First-principles data

- Y,Ce-codoped polar orthorhombic (Pca2_1) HfO2 with Y on 6.25% and Ce on 3.12% of the cation sites and compensating vacancies on 1.56% of the O sites, unstressed, one Hf29Y2CeO63 special quasi-random structure, single-domain, long axis labelled 1, positive 3 along the polarization relative to the fluorite parent phase: r2SCAN+rVV10 (remark: not checked against measurements) piezoelectric tensor component e33 -1.33 C/m2, piezoelectric tensor component e31 -1.29 C/m2, piezoelectric tensor component e32 -1.42 C/m2, piezoelectric tensor component e15 -0.15 C/m2, piezoelectric tensor component e24 0.60 C/m2
- reaction Pt(MeCp)(CH3)3(g) + 41/4 O2(g) → Pt(s) + 9 CO2(g) + 11/2 H2(g) + 5/2 H2O(g): r2SCAN+rVV10//rev-vdW-DF2 (remark: this method missed its lab check, putting depositions too far uphill) reaction energy from total electronic energies -40.79 eV, reaction free energy ΔG(T = 200 °C, p_i = 1 bar for each gas) -44.36 eV, reaction free energy ΔG(T = 300 °C, p_i = 1 bar for each gas) -44.96 eV, reaction free energy ΔG(T = 400 °C, p_i = 1 bar for each gas) -45.58 eV
- gas-phase reaction Ru(C2H5)Cp(CO) + Si(NH2)(OSiH3)3 → RuH(NHSi(OSiH3)3)(C2H5)Cp(CO), second reactant: a molecular model of an amino group on oxide; surface modeled: silicon oxynitride: r2SCAN-D4//ωB97X-D3(BJ) (remark: not checked against measurements) singlet TS enthalpy relative to isolated reactants (T = 298 K) 45.5 kJ mol⁻¹
- HfSiO4 (space group No. 141), P_O: r²SCAN number of unpaired electrons in the +7 charge state 0.0
- wurtzite zinc(II) oxide, technetium substitutional on zinc, charge +1, spin 2, about Cs symmetry, nucleus: O with 3 Zn at 1.95 to 2.03 Å and 1 Tc at 2.05 Å, 2.05 Å from the atom with the most spin, mean of 2 alike: HSE06 ¹⁷O A_iso -8.58 MHz, anisotropic ¹⁷O hyperfine coupling constant b (A∥ = a + 2b) 1.18 MHz, eQV_zz/h at the ¹⁷O nucleus 0.92 MHz, asymmetry parameter of the electric-field-gradient (EFG) tensor 0.09, spin density integrated over the atom's Voronoi cell 0.153 electrons, local s-channel spin population (PAW-sphere projection) 0.004 electrons
- ordered Hf0.5Zr0.5O2 (space group No. 7), Ta_Hf–H_i complex, net magnetization 0 μB (q = +2), 1 μB (q = +1): HISS (remark: one charge is never the lowest (negative U); the pair isn't bound at some charges; such values missed their lab check) Franck–Condon shift d_FC in charge state +2, from the geometry of charge state +1 1.05 eV, electron–phonon coupling strength (Huang–Rhys factor) in charge state +2, from the geometry of charge state +1 19, effective vibrational quantum ħΩ at charge +2 along the generalized coordinate Q between charge states +2 and +1 50 meV, Franck–Condon shift d_FC in charge state +1, from the geometry of charge state +2 1.01 eV, electron–phonon coupling strength (Huang–Rhys factor) in charge state +1, from the geometry of charge state +2 18, effective vibrational quantum ħΩ at charge +1 along the generalized coordinate Q between charge states +2 and +1 48 meV
- heavily phosphorus-doped AlN (P63mc, 2.78% of the nitrogen replaced, 1.3×10²¹ dopant atoms/cm³), periodically repeated neutral dopants, lattice constants fixed at the undoped r2SCAN values, no SOC: TASK on r2SCAN geometries (remark: not checked against measurements; the valence band edge is ill-defined) calculated first moment of the P p gap-state energy referenced to the VBM 0.54 eV, calculated onset of the P p impurity band in the band gap, measured from the valence band top 0.21 eV, calculated upper edge of the P p gap level relative to the VBM 0.80 eV, fractional occupation of the P p impurity level within the gap 100 %, P share of the in-gap P p level 37 %
- CuCl(110), ligand transfer Cl* + Ga(CH3)3 → CH3* + GaCl(CH3)2, which hands CH3 to a top Cu atom (originally bonded to 3 Cl), 1.60 nm² cell: r2SCAN+rVV10 (remark: other bonds change too; the whole slab distorted, so it may not be the real surface) Bader charge of the reacting Cu atom at the transition state 0.45 e, Bader charge of the reacting Cl atom at the transition state -0.59 e, Bader charge of the reacting Ga atom at the transition state 1.36 e, Bader charge of the reacting C atom at the transition state -0.28 e
- the reaction SiH2Br2* → SiH2Br* + Br* on Sc/Si-terminated ScSi(010) (axes c < a < b): optB88-vdW//rev-vdW-DF2 (remark: the same calculation in rev-vdW-DF2 missed its lab check; an adsorbate has partly split; it probably has a faster way to split; no saddle was found on the path) peak energy of the proposed reaction pathway with respect to the adsorbed reactant 0.00 eV
- In2O3 in the amorphous state, O atom (bonded to 4 In at 2.16 to 2.22 Å), no defects, quench #6: LAK on r2SCAN geometries (remark: such values missed their lab check; a learned potential made the glass) C_Q(¹⁷O) 1.74 MHz
- O-vacancy defect near the SiO2/Si0.5Ge0.5(001) interface, Si0.5Ge0.5 strain-free, 0.1 Å into the Si0.5Ge0.5 from interface 1, total charge 0, reaction: Si-Si + H2 → Si-H + H-Si: HISS + transition-state theory with a kT/h prefactor (remark: one path at one site in one model; the reactants have a lower arrangement; not checked against measurements) log10 k_f (k_f in s⁻¹, ZPE-corrected) at 125 °C -7.1, log10 k_f (k_f in s⁻¹, ZPE-corrected) at 400 °C 1.3
- initially clean InP(110) after adsorption of 2.7 Br atoms per nm², removal of one surface atom as InBr3(g), surface area of 1.47 nm² per cell: HSE06//r2SCAN+rVV10 (remark: not checked against measurements; a rebuilt layer, which a real surface needn't reach; an upper bound) energy required for removal at the least strongly held site found, any ligands being taken from the surface 4.35 eV
- reaction Rh(C2H4)2(acac)* → Rh(CH3C(O)CHC(CH2)O)(C2H4)2* + H* on Rh(211) precovered with 7.9 NH per nm², 1.78 nm² cell, acac: acetylacetonate: harmonic transition-state theory on rev-vdW-DF2 (remark: this method missed its lab check on clean surfaces' barriers; may be too fast, as any rise to the separated fragments isn't counted) 200 °C forward rate constant, log10(k/s⁻¹) -0.8, 300 °C forward rate constant, log10(k/s⁻¹) 1.5, 400 °C forward rate constant, log10(k/s⁻¹) 3.0, log₁₀ of the reaction probability per gas-surface collision at 300 °C, without blocking by the layer -6.4
- alpha-Al2O3 (space group No. 167), Si_Al–Si_Al complex, charge -1, spin 1/2, about C3 symmetry, nucleus: Al with 6 O at 1.84 to 2.01 Å, 4.37 Å from the atom with the most spin, mean of 3 alike: HSE06 (remark: this charge is never the stable one; the isotropic part lacks core polarization) smallest-magnitude principal component of A(²⁷Al) 7.30 MHz, intermediate-magnitude principal component of A(²⁷Al) 7.52 MHz, aluminum-27 A-tensor principal value with the largest magnitude 9.39 MHz
- bare monoclinic HfO2(-111), surface Hf atom (bonded to 6 O, and to As of the adsorbate; 1.1 Å below the adsorbate-free surface's top heavy atom) beside intact adsorbed AsH3, coverage 0.76 per nm²: PBEsol ΔSCF on r2SCAN+rVV10 geometries (remark: its lab check passed, but had no case like this; less sure for a transition metal in a compound) XPS chemical shift of Hf 4f7/2 from the substrate component 0.18 eV
- exchange reaction SiHCl3(g) + BBr3(g) → SiBrCl3(g) + BHBr2(g): ωB97M-V//ωB97X-D3(BJ) Eckart tunneling correction factor for the highest transition state at 100 °C 1, Eckart tunneling correction factor for the highest transition state at 200 °C 1, Eckart tunneling correction factor for the highest transition state at 300 °C 1, Eckart tunneling correction factor for the highest transition state at 400 °C 1